Computed values

Sr₂Pt₂In (No. 71) | DFT-r2SCAN | width of hyperbolic range: 0.00 eV | mean interband ε2 from 800 to 2500 nm: 26
TiTaVRh (No. 99) | DFT-r2SCAN | width of hyperbolic range: 0.00 eV | mean interband ε2 from 800 to 2500 nm: 61